Within DFT (PBEsol), TiO2:Ga (rutile, 2 Ga_Ti + 1 V_O in 8 f.u.) (most stable candidate in the search, (101) layer of P1 symmetry locked in plane to the SnO2 lattice) (remark: not checked against measurements; for one orientation of the dopants; the film keeps a shear from its dopants' order) is found to have an in-plane epitaxial strain applied through basal lattice constant a (positive for tension) of 3.81 % and an in-plane epitaxial strain applied through c (positive for tension) of 8.21 %.

TiO2:Mg (rutile, 1 Mg_Ti + 1 V_O in 8 f.u.) (most stable candidate in the search, (110) layer of P1 symmetry locked in plane to the SnO2 lattice) was studied in r²SCAN+rVV10 (remark: not checked against measurements; for one orientation of the dopants; the film keeps a shear from its dopants' order), where its in-plane epitaxial strain applied through basal lattice constant a (positive for tension) equals 3.23 % and its in-plane epitaxial strain applied through c (positive for tension) equals 7.34 %.

Within DFT-LDA, TiO2:Mg (rutile, 1 Mg_Ti + 1 V_O in 8 f.u.) (most stable candidate in the search, (101) layer of P1 symmetry locked in plane to the IrO2 lattice) (remark: not checked against measurements; for one orientation of the dopants; the film keeps a shear from its dopants' order) is found to have an in-plane epitaxial strain applied through basal lattice constant a (positive for tension) of -2.74 % and an in-plane epitaxial strain applied through c (positive for tension) of 6.35 %.

rutile TiO2 with 2 Al for Ti and 1 O vacancy in 8 formula units (lowest arrangement found, (101) film clamped to the lattice of SnO2, space group P1) was studied in DFT (PBEsol) (remark: not checked against measurements; the film keeps a shear from its dopants' order), where its in-plane epitaxial strain applied through basal lattice constant a (positive for tension) equals 4.86 % and its in-plane epitaxial strain applied through c (positive for tension) equals 8.95 %.